Calculated properties

Compound, Space group, Theory, Result
CsRbRe2O8, R-3m, DFT (r2SCAN), "electrons per atom (filled shells, Cs 5p) 6.0; band centre from the valence band top (filled shells, Cs 5p) -5.15 eV; electrons per atom (filled shells, Rb 4p) 6.0; band centre from the valence band top (filled shells, Rb 4p) -7.46 eV; electrons per atom (filled shells, Re 5d) 3.9; band centre from the valence band top (filled shells, Re 5d) -3.70 eV"
Ca2CuZn, R3m, r2SCAN+rVV10, "electrons per atom (filled shells, Cu 3d) 9.9; band centre from the Fermi level (filled shells, Cu 3d) -3.20 eV; electrons per atom (filled shells, Zn 3d) 10; band centre from the Fermi level (filled shells, Zn 3d) -7.48 eV"
Hf4SbAs2P, P-6m2, DFT (r2SCAN), "electrons per atom (filled shells, Hf 5d) 3.1; electrons per atom (filled shells, Sb 5s) 1.5; band centre from the Fermi level (filled shells, Sb 5s) -10.29 eV; electrons per atom (filled shells, Sb 5p) 3.6; band centre from the Fermi level (filled shells, Sb 5p) -3.50 eV; electrons per atom (filled shells, As 4s) 1.4"
Cs2TlBiF6, Fm-3m, DFT (r2SCAN), "electrons per atom (filled shells, Cs 5p) 5.9; band centre from the valence band top (filled shells, Cs 5p) -8.24 eV; electrons per atom (filled shells, Tl 6s) 1.9; band centre from the valence band top (filled shells, Tl 6s) -3.16 eV; electrons per atom (filled shells, Tl 6p) 0.5; band centre from the valence band top (filled shells, Tl 6p) -4.81 eV"
Rh2NbGa, I4/mmm, DFT (r2SCAN), "electrons per atom (filled shells, Ga 4p) 2.3; band centre from the Fermi level (filled shells, Ga 4p) -3.94 eV"
TlAg2RuCl8, P2/m, r2SCAN+rVV10, "electrons per atom (filled shells, Tl 6s) 1.2; band centre from the valence band top (filled shells, Tl 6s) -6.64 eV; electrons per atom (filled shells, Tl 6p) 1.2; electrons per atom (filled shells, Ag 4d) 9.9; band centre from the valence band top (filled shells, Ag 4d) -2.66 eV; electrons per atom (filled shells, Ru 4d) 6.6"
LiSrScBr6, P-31c, r2SCAN+rVV10, "electrons per atom (filled shells, Sc 3d) 1.5; electrons per atom (filled shells, Br 4p) 5.6; band centre from the valence band top (filled shells, Br 4p) -1.32 eV"
Zn3BeSe4, P-43m, DFT (r2SCAN), "electrons per atom (filled shells, Zn 3d) 10; band centre from the valence band top (filled shells, Zn 3d) -6.37 eV; electrons per atom (filled shells, Se 4p) 5.0; band centre from the valence band top (filled shells, Se 4p) -2.53 eV"
Ti2Ni2Pd, P4/mbm, DFT (r2SCAN), "electrons per atom (filled shells, Ti 3d) 2.9; band centre from the Fermi level (filled shells, Ti 3d) -2.23 eV; electrons per atom (filled shells, Ni 3d) 8.8; band centre from the Fermi level (filled shells, Ni 3d) -2.50 eV; electrons per atom (filled shells, Pd 4d) 9.2; band centre from the Fermi level (filled shells, Pd 4d) -3.38 eV"
La7Os4C9, C2/m, DFT (r2SCAN), "electrons per atom (filled shells, C 2p) 3.1; band centre from the Fermi level (filled shells, C 2p) -4.29 eV"
CmRhIr, Imma, DFT (r2SCAN), "electrons per atom (filled shells, Cm 6d) 2.2; band centre from the Fermi level (filled shells, Cm 6d) -2.97 eV; electrons per atom (filled shells, Cm 5f) 7.1; band centre from the Fermi level (filled shells, Cm 5f) -3.21 eV; electrons per atom (filled shells, Rh 4d) 8.2; band centre from the Fermi level (filled shells, Rh 4d) -2.59 eV"
TiV2Pd9, P4/mmm, DFT (r2SCAN), "electrons per atom (filled shells, Ti 3d) 2.6; band centre from the Fermi level (filled shells, Ti 3d) -2.70 eV; electrons per atom (filled shells, V 3d) 3.6; band centre from the Fermi level (filled shells, V 3d) -2.03 eV; electrons per atom (filled shells, Pd 4d) 9.3; band centre from the Fermi level (filled shells, Pd 4d) -3.19 eV"
Na2PaNpTe4, P2/m, r2SCAN+rVV10, "electrons per atom (filled shells, Te 5s) 1.7; band centre from the Fermi level (filled shells, Te 5s) -11.60 eV; electrons per atom (filled shells, Te 5p) 4.6; band centre from the Fermi level (filled shells, Te 5p) -3.23 eV"
Zr7In3N2, Cmmm, DFT (r2SCAN), "electrons per atom (filled shells, Zr 4d) 2.9; band centre from the Fermi level (filled shells, Zr 4d) -2.16 eV; electrons per atom (filled shells, In 5s) 1.1; band centre from the Fermi level (filled shells, In 5s) -6.40 eV; electrons per atom (filled shells, In 5p) 2.4; band centre from the Fermi level (filled shells, In 5p) -2.53 eV"
RbScSnBr6, P312, r2SCAN+rVV10, "electrons per atom (filled shells, Br 4p) 5.5; band centre from the valence band top (filled shells, Br 4p) -2.22 eV"
SbTe2Se6, C2/m, r2SCAN+rVV10, "electrons per atom (filled shells, Se 4p) 4.4; band centre from the Fermi level (filled shells, Se 4p) -2.75 eV"
Na2(UO2)3(P2O7)2, P-1, DFT (r2SCAN), "electrons per atom (filled shells, O 2p) 4.8; band centre from the valence band top (filled shells, O 2p) -2.62 eV"
Ca2TiPd3As4, P-4m2, DFT (r2SCAN), "electrons per atom (filled shells, As 4p) 3.9; band centre from the Fermi level (filled shells, As 4p) -3.85 eV"
C11H20N2O3, P1, r2SCAN+rVV10, "electrons per atom (filled shells, N 2p) 3.5; band centre from the valence band top (filled shells, N 2p) -5.85 eV"
Pd2AsO6, P42/mnm, DFT (r2SCAN), "electrons per atom (filled shells, O 2p) 4.9; band centre from the Fermi level (filled shells, O 2p) -4.49 eV"
La4AlSi, R3m, DFT (r2SCAN), "electrons per atom (filled shells, La 5d) 2.2; band centre from the Fermi level (filled shells, La 5d) -1.27 eV; electrons per atom (filled shells, La 4f) 0.1; band centre from the Fermi level (filled shells, La 4f) -1.01 eV; electrons per atom (filled shells, Al 3p) 2.1; band centre from the Fermi level (filled shells, Al 3p) -1.73 eV"
Ag2Au9Ga, P4/mmm, DFT (r2SCAN), "electrons per atom (filled shells, Ag 4d) 9.9; band centre from the Fermi level (filled shells, Ag 4d) -4.58 eV; electrons per atom (filled shells, Au 5d) 9.7; band centre from the Fermi level (filled shells, Au 5d) -4.51 eV; electrons per atom (filled shells, Ga 4s) 1.5; band centre from the Fermi level (filled shells, Ga 4s) -6.50 eV"
C6H13Cl2CoN5O4, P-1, r2SCAN+rVV10, "electrons per atom (filled shells, N 2p) 3.2; band centre from the valence band top (filled shells, N 2p) -5.74 eV; electrons per atom (filled shells, H 1s) 0.5; band centre from the valence band top (filled shells, H 1s) -7.85 eV; electrons per atom (filled shells, Cl 3p) 5.7; band centre from the valence band top (filled shells, Cl 3p) -2.31 eV"
Rh4Zn3In, R-3m, DFT (r2SCAN), "electrons per atom (filled shells, In 5p) 2.3; band centre from the Fermi level (filled shells, In 5p) -3.69 eV"
HgIn2F2, I4/mmm, DFT (r2SCAN), "electrons per atom (filled shells, Hg 5d) 9.9; band centre from the Fermi level (filled shells, Hg 5d) -7.13 eV; electrons per atom (filled shells, In 5s) 1.6; band centre from the Fermi level (filled shells, In 5s) -3.74 eV; electrons per atom (filled shells, In 5p) 1.0; band centre from the Fermi level (filled shells, In 5p) -4.83 eV"
CdS, P42/mnm, r2SCAN+rVV10, "electrons per atom (filled shells, Cd 4d) 10; band centre from the valence band top (filled shells, Cd 4d) -7.49 eV; electrons per atom (filled shells, S 3p) 5.2; band centre from the valence band top (filled shells, S 3p) -1.90 eV"
Bi2V3(PO4)6, P1, r2SCAN+U, "electrons per atom (filled shells, Bi 6s) 1.8; band centre from the valence band top (filled shells, Bi 6s) -9.39 eV; electrons per atom (filled shells, Bi 6p) 1.2; band centre from the valence band top (filled shells, Bi 6p) -5.35 eV; electrons per atom (filled shells, V 3d) 2.9; band centre from the valence band top (filled shells, V 3d) -4.07 eV"
K3Fe(SO4)3, R-3, r2SCAN+U, "electrons per atom (filled shells, K 3p) 6.0; band centre from the valence band top (filled shells, K 3p) -10.97 eV; electrons per atom (filled shells, Fe 3d) 5.6; band centre from the valence band top (filled shells, Fe 3d) -5.86 eV; electrons per atom (filled shells, S 3p) 1.2; band centre from the valence band top (filled shells, S 3p) -5.94 eV"
Mg3Au4In, P4/mmm, DFT (r2SCAN), "electrons per atom (filled shells, Au 5d) 9.8; band centre from the Fermi level (filled shells, Au 5d) -5.10 eV; electrons per atom (filled shells, In 5s) 1.5; band centre from the Fermi level (filled shells, In 5s) -6.13 eV; electrons per atom (filled shells, In 5p) 2.9; band centre from the Fermi level (filled shells, In 5p) -3.81 eV"
Co(O2)F2, P2/c, r2SCAN+U+rVV10, "electrons per atom (filled shells, Co 3d) 7.1; band centre from the valence band top (filled shells, Co 3d) -2.25 eV; electrons per atom (filled shells, O 2p) 3.7; band centre from the valence band top (filled shells, O 2p) -4.61 eV; electrons per atom (filled shells, F 2p) 5.7; band centre from the valence band top (filled shells, F 2p) -4.13 eV"
CuGe2SiP4, I-42m, DFT (r2SCAN), "electrons per atom (filled shells, Cu 3d) 9.7; band centre from the Fermi level (filled shells, Cu 3d) -4.09 eV; electrons per atom (filled shells, Ge 4s) 1.4; band centre from the Fermi level (filled shells, Ge 4s) -10.46 eV; electrons per atom (filled shells, Ge 4p) 2.4; electrons per atom (filled shells, Si 3p) 2.5"
C10H10N4O8U, P-1, r2SCAN+rVV10, "electrons per atom (filled shells, O 2p) 4.6; band centre from the valence band top (filled shells, O 2p) -2.96 eV; electrons per atom (filled shells, N 2p) 3.5; band centre from the valence band top (filled shells, N 2p) -4.00 eV; electrons per atom (filled shells, H 1s) 0.6; band centre from the valence band top (filled shells, H 1s) -5.91 eV"